Simulation summary

DFT (PBEsol) predicts that Hf2VN3 in P2/m (+2.4% biaxial strain in the (001) plane, other dimensions held) has a total magnetic moment per atom of 0.27 μB per atom.